First-principles data

Calculations on an O atom (bonded to 2 In and 1 Zn; 3.38 Å from the defect) at an O vacancy holding one H (charge +1; as H on metal; the missing O was bonded to 2 Ga and 1 Zn; nearest metals Ga at 1.8 Å, Ga at 1.9 Å, Zn at 2.6 Å, Zn at 3.0 Å and Zn at 3.2 Å) in low-density amorphous structure of InGaZnO4 at 5.24 grams per cubic centimetre with LAK on r2SCAN geometries (remark: such values missed their lab check; a learned potential made the glass) yield a nuclear quadrupole coupling constant C_Q of ¹⁷O of -3.11 MHz.